Computed values

Within r²SCAN+rVV10, interstitial Na in Ba2Zn2P3 [C2/m] (remark: may include the filling of a band) is found to have a binding energy of one added Na atom of -0.09 eV and a voltage for one added Na atom of -0.09 V.